First-principles data

SevenNet-l3i5 (machine-learned potential) predicts that trigonal Ta4Sr4BaO15 [P3m1] (remark: doubtful: the cell and its end members may not have kept one structure) has a ΔH_mix relative to Ba5Ta4O15 (P-3m1) and Sr5Ta4O15 (P-3m1) of -2.607 meV atom⁻¹.